Calculated properties

r²SCAN run on a-InGaZnO4 (low density, 5.53 g/cc), Ga atom (bonded to 4 O; 3.80 Å from the defect) at interstitial H (charge -1; as H on metal; nearest metals Zn at 1.7 Å, Zn at 1.7 Å, Ga at 3.3 Å, Zn at 3.5 Å and In at 3.7 Å) (remark: such values missed their lab check; a learned potential made the glass; usually not the lowest form at this charge) finished: ⁷¹Ga quadrupolar coupling constant C_Q = -11.1 MHz, electric field gradient asymmetry parameter = 0.25